{"compound": "K2Ag2US4", "space_group": "C2/m", "method": "r2SCAN", "normalized first moment of the occupied U 5f projected density of states about the VBM [eV]": -0.95, "electron occupation of the 3p subshell per sulfur atom": 4.8, "normalized first moment of the occupied S 3p projected density of states about the VBM [eV]": -3.09}
{"compound": "SnCrMgCl6", "space_group": "Cc", "method": "r2SCAN+U+rVV10", "normalized first moment of the occupied Cl 3p projected density of states about the VBM [eV]": -3.84}
{"compound": "InNaRb2Cl6", "space_group": "Fm-3m", "method": "r2SCAN+rVV10", "normalized first moment of the occupied Cl 3p projected density of states about the VBM [eV]": -1.12}
{"compound": "CuTl2CsCl5", "space_group": "I422", "method": "r2SCAN+U+rVV10", "normalized first moment of the occupied Cu 3d projected density of states about the VBM [eV]": -3.71, "electron occupation of the 3p subshell per chlorine atom": 5.5, "normalized first moment of the occupied Cl 3p projected density of states about the VBM [eV]": -2.01}
{"compound": "TlCu2RuCl8", "space_group": "P-1", "method": "r2SCAN+U+rVV10", "normalized first moment of the occupied Ru 4d projected density of states about the VBM [eV]": -3.55, "electron occupation of the 3p subshell per chlorine atom": 5.4, "normalized first moment of the occupied Cl 3p projected density of states about the VBM [eV]": -3.26}
{"compound": "vacancy-ordered double perovskite Rb2TeI6", "space_group": "P4/mnc", "method": "r2SCAN+rVV10", "normalized first moment of the occupied I 5p projected density of states about the VBM [eV]": -1.37}
{"compound": "PaAgKTe3", "space_group": "Cmcm", "method": "r2SCAN+rVV10", "normalized first moment of the occupied Pa 5f projected density of states about the VBM [eV]": -0.68, "electron occupation of the 5s subshell per tellurium atom": 1.7, "normalized first moment of the occupied Te 5s projected density of states about the VBM [eV]": -11.06, "electron occupation of the 5p subshell per tellurium atom": 4.5, "normalized first moment of the occupied Te 5p projected density of states about the VBM [eV]": -2.52}
{"compound": "MoWSeS3", "space_group": "P-6m2", "method": "r2SCAN+rVV10", "normalized first moment of the occupied S 3p projected density of states about the VBM [eV]": -4.17}
{"compound": "tetradymite (Bi14Te13S8)", "space_group": "R-3", "method": "r2SCAN+rVV10", "normalized first moment of the occupied Te 5p projected density of states about the VBM [eV]": -2.16, "electron occupation of the 3p subshell per sulfur atom": 4.7, "normalized first moment of the occupied S 3p projected density of states about the VBM [eV]": -2.67}
{"compound": "As2Se2S", "space_group": "P-1", "method": "r2SCAN+rVV10", "normalized first moment of the occupied S 3p projected density of states about the VBM [eV]": -3.32}
{"compound": "GaInAg2Te4", "space_group": "I-4", "method": "r2SCAN+rVV10", "normalized first moment of the occupied Ga 4s projected density of states about the VBM [eV]": -7.32, "electron occupation of the 4p subshell per gallium atom": 1.9, "electron occupation of the 5s subshell per tellurium atom": 1.7, "normalized first moment of the occupied Te 5s projected density of states about the VBM [eV]": -11.36, "electron occupation of the 5p subshell per tellurium atom": 4.5, "normalized first moment of the occupied Te 5p projected density of states about the VBM [eV]": -2.71}
{"compound": "HgTl2I8", "space_group": "C2/m", "method": "r2SCAN+rVV10", "normalized first moment of the occupied I 5p projected density of states about the VBM [eV]": -1.46}
{"compound": "LuNaRb2I6", "space_group": "Fm-3m", "method": "r2SCAN+rVV10", "normalized first moment of the occupied I 5p projected density of states about the VBM [eV]": -1.33}
{"compound": "pyrargyrite (Ag3SbS3)", "space_group": "R3c", "method": "r2SCAN", "normalized first moment of the occupied S 3p projected density of states about the VBM [eV]": -3.58}
{"compound": "cubic SnCsBr3", "method": "r2SCAN+rVV10", "normalized first moment of the occupied Br 4p projected density of states about the VBM [eV]": -4.05}
{"compound": "In4AtBr3", "space_group": "Cmmm", "method": "r2SCAN+rVV10", "normalized first moment of the occupied Br 4p projected density of states about the VBM [eV]": -3.46}
{"compound": "CeKRb2Cl6", "space_group": "P21/c", "method": "r2SCAN+U", "normalized first moment of the occupied Ce 4f projected density of states about the VBM [eV]": -0.24, "electron occupation of the 3p subshell per chlorine atom": 5.6, "normalized first moment of the occupied Cl 3p projected density of states about the VBM [eV]": -2.92}
{"compound": "SnSr2BaCl8", "space_group": "Pmmm", "method": "r2SCAN+rVV10", "normalized first moment of the occupied Cl 3p projected density of states about the VBM [eV]": -1.99}
{"compound": "Al2SbAs", "space_group": "P-4m2", "method": "r2SCAN+rVV10", "normalized first moment of the occupied As 4s projected density of states about the VBM [eV]": -11.12, "electron occupation of the 4p subshell per arsenic atom": 3.9, "normalized first moment of the occupied As 4p projected density of states about the VBM [eV]": -2.97}
{"compound": "Sn3CaCs4Se9", "space_group": "R3", "method": "r2SCAN+rVV10", "normalized first moment of the occupied Se 4p projected density of states about the VBM [eV]": -1.41}
{"compound": "In2Mg2Te5", "space_group": "P-3m1", "method": "r2SCAN+rVV10", "normalized first moment of the occupied Te 5p projected density of states about the VBM [eV]": -2.19}
{"compound": "InKBr3", "space_group": "P-3", "method": "r2SCAN+rVV10", "normalized first moment of the occupied Br 4p projected density of states about the VBM [eV]": -1.56}
{"compound": "SnCs2SeS2", "space_group": "C2/m", "method": "r2SCAN+rVV10", "normalized first moment of the occupied Se 4p projected density of states about the VBM [eV]": -0.77, "electron occupation of the 3p subshell per sulfur atom": 4.9, "normalized first moment of the occupied S 3p projected density of states about the VBM [eV]": -1.52}
{"compound": "Cr4GaAgS8", "space_group": "F-43m", "method": "r2SCAN", "normalized first moment of the occupied Cr 3d projected density of states about the VBM [eV]": -2.06, "electron occupation of the 3p subshell per sulfur atom": 4.7, "normalized first moment of the occupied S 3p projected density of states about the VBM [eV]": -3.09}